DFT results

Compound & Space group & Theory & Volume [Å³ per atom] \\
\hline
monoclinic BaO₆Sr₂Zn₃ & C2, monoclinic & BEEF-vdW & 16.6 \\